Simulation summary

According to r2SCAN, HgLiPPd4 (space group #123) has an ε″ (interband, 0.5 eV) of 70, an ε″ (interband, 0.75 eV) of 47, an ε″ (interband, 1 eV) of 33, an ε″ (interband, 1.25 eV) of 23, an ε″ (interband, 1.5 eV) of 23 and an ε″ (interband, 2 eV) of 18.
According to r2SCAN, RuTa3V2 (space group #123) has an ε″ (interband, 0.5 eV) of 68, an ε″ (interband, 0.75 eV) of 48, an ε″ (interband, 1 eV) of 27, an ε″ (interband, 1.25 eV) of 28, an ε″ (interband, 1.5 eV) of 29 and an ε″ (interband, 2 eV) of 24.
At the r2SCAN level, CdP3 (space group Pmmn) shows an ε″ (interband, 0.5 eV) of 0.00, an ε″ (interband, 0.75 eV) of 0.28, an ε″ (interband, 1 eV) of 0.71, an ε″ (interband, 1.25 eV) of 0.79, an ε″ (interband, 1.5 eV) of 0.93 and an ε″ (interband, 2 eV) of 1.3.
At the r2SCAN level, Ca2Ga6MgNi (space group #164) shows an ε″ (interband, 3 eV) of 18 and an ε″ (interband, 5 eV) of 5.2.
At the r2SCAN level, LaYPt (space group P4/nmm) shows an ε″ (interband, 3 eV) of 9.4 and an ε″ (interband, 5 eV) of 9.0.
According to r2SCAN, MgRhAuIn (space group P4mm) has an ε″ (interband, 3 eV) of 9.7 and an ε″ (interband, 5 eV) of 5.7.
According to r2SCAN, CuLa2Pt3 (space group #69) has an ε″ (interband, 3 eV) of 18 and an ε″ (interband, 5 eV) of 8.4.
At the r2SCAN level, RuV3W2 (space group #123) shows an ε″ (interband, 0.5 eV) of 50, an ε″ (interband, 0.75 eV) of 46, an ε″ (interband, 1 eV) of 46, an ε″ (interband, 1.25 eV) of 38, an ε″ (interband, 1.5 eV) of 33 and an ε″ (interband, 2 eV) of 33.
According to r2SCAN, GaNb2Pd8 (space group #71) has an ε″ (interband, 3 eV) of 23 and an ε″ (interband, 5 eV) of 7.5.
According to r2SCAN, Mn3Sc2Si (space group #194) has an ε″ (interband, 0.5 eV) of 48, an ε″ (interband, 0.75 eV) of 36, an ε″ (interband, 1 eV) of 33, an ε″ (interband, 1.25 eV) of 29, an ε″ (interband, 1.5 eV) of 26 and an ε″ (interband, 2 eV) of 19.
According to r2SCAN, AlCu8Zn2 (space group #71) has an ε″ (interband, 0.5 eV) of 94, an ε″ (interband, 0.75 eV) of 41, an ε″ (interband, 1 eV) of 18, an ε″ (interband, 1.25 eV) of 8.9, an ε″ (interband, 1.5 eV) of 5.9 and an ε″ (interband, 2 eV) of 4.1.
According to r2SCAN, B2IrMo2 (space group #71) has an ε″ (interband, 3 eV) of 21 and an ε″ (interband, 5 eV) of 11.
According to r2SCAN, La2OScSn (space group #123) has an ε″ (interband, 0.5 eV) of 60, an ε″ (interband, 0.75 eV) of 47, an ε″ (interband, 1 eV) of 39, an ε″ (interband, 1.25 eV) of 21, an ε″ (interband, 1.5 eV) of 13 and an ε″ (interband, 2 eV) of 14.
At the r2SCAN level, CaCu3Sr (space group #63) shows an ε″ (interband, 3 eV) of 6.0 and an ε″ (interband, 5 eV) of 2.8.
At the r2SCAN level, Al3Ca2Ni2 (space group #12) shows an ε″ (interband, 0.5 eV) of 48, an ε″ (interband, 0.75 eV) of 45, an ε″ (interband, 1 eV) of 28, an ε″ (interband, 1.25 eV) of 21, an ε″ (interband, 1.5 eV) of 17 and an ε″ (interband, 2 eV) of 14.
At the r2SCAN level, Sc6As2SeS3 (space group C2/m) shows an ε″ (interband, 3 eV) of 5.4 and an ε″ (interband, 5 eV) of 7.3.
At the r2SCAN level, CaPdSn4 (space group P21/m) shows an ε″ (interband, 3 eV) of 11 and an ε″ (interband, 5 eV) of 5.6.
According to r2SCAN, Ca2CuGa4Pt3 (space group #115) has an ε″ (interband, 3 eV) of 5.9 and an ε″ (interband, 5 eV) of 6.3.
According to r2SCAN, ZrAgAu (space group Imm2) has an ε″ (interband, 0.5 eV) of 10, an ε″ (interband, 0.75 eV) of 15, an ε″ (interband, 1 eV) of 23, an ε″ (interband, 1.25 eV) of 25, an ε″ (interband, 1.5 eV) of 25 and an ε″ (interband, 2 eV) of 24.
According to r2SCAN, Nb3Ni2 (space group #139) has an ε″ (interband, 3 eV) of 25 and an ε″ (interband, 5 eV) of 13.
According to r2SCAN, CaAgZn (space group C2/m) has an ε″ (interband, 3 eV) of 4.2 and an ε″ (interband, 5 eV) of 3.5.
At the r2SCAN level, Ba3Mg9Zn2 (space group #71) shows an ε″ (interband, 3 eV) of 6.3 and an ε″ (interband, 5 eV) of 2.1.
At the r2SCAN level, Hf5IrNi2 (space group #140) shows an ε″ (interband, 0.5 eV) of 81, an ε″ (interband, 0.75 eV) of 56, an ε″ (interband, 1 eV) of 45, an ε″ (interband, 1.25 eV) of 41, an ε″ (interband, 1.5 eV) of 29 and an ε″ (interband, 2 eV) of 21.
According to r2SCAN, IrSn3Y4 (space group #25) has an ε″ (interband, 3 eV) of 11 and an ε″ (interband, 5 eV) of 9.0.